Simulation summary

DFT-PBEsol gives tetragonal Fe2GeSi (space group P4/mmm) a volume of 11 Å³/atom.
DFT-r2SCAN predicts that rhombohedral Ti4MnSe8 (space group R-3m) has a density of states within about 0.4 eV of the Fermi level of 0.489 states/eV per atom, a spin polarisation near the Fermi level of -8.91 % and a largest spin moment on one atom of 4.137 μB.
DFT-HSE06 gives the (010) surface of Ga3P2As (space group Cc) (17.5 Å film) an electron affinity of 3.9 eV.
DFT-r2SCAN gives monoclinic Cd7S3SeTe3 (space group Cm) a lattice constant a of 7.594 Å, a lattice constant b of 4.384 Å and a lattice constant c of 25.25 Å.
DFT-PBEsol predicts that W_Mo in hexagonal MoAl5 (space group P6322) (1 in 6) has a substitution energy of 0.5 eV.
DFT-PBEsol gives rhombohedral FrLuSe2 (space group R-3m) a hole mass (harmonic mean over directions) of 0.370 m_e, a shear modulus (Hill average) of 24.63 GPa, a Young's modulus (Hill average) of 61.33 GPa, an elastic constant C11 of 71.52 GPa and an elastic constant C12 of 19.31 GPa.
DFT (LDA) gives Sb substituting for S in AsS (space group C2/m) (1 in 24) (remark: doubtful: it includes the strain energy of another functional's geometry) a substitution energy of 0.5 eV.
MS-B86bl gives the (110) surface of AuNiSb (space group F-43m) (8.5 Å film) a calculated band gap of 0.0 eV.
DFT-PBEsol gives orthorhombic Ti5Cu (100) (space group Cmmm) (6.0 Å film) a surface energy of 2.0 J/m2.
DFT-PBEsol gives a (010) thin film of LaRu2B2 (about 9 Å thick, with Nd for the outermost La) a density of states within about 0.2 eV of the Fermi level of 1.006 states/eV per atom, a spin polarisation near the Fermi level of 41.27 % and a largest spin moment on one atom of 3.239 μB.
mBEEF gives monoclinic LaPdCuSn2 (100) (space group P21/m) (9.1 Å film) a density of states within about 0.2 eV of the Fermi level of 0.610 states/eV per atom.
r2SCAN+SOC gives rhombohedral FrLuS2 (11-20) (space group R-3m) (7.9 Å film) an electron affinity of 1.6 eV.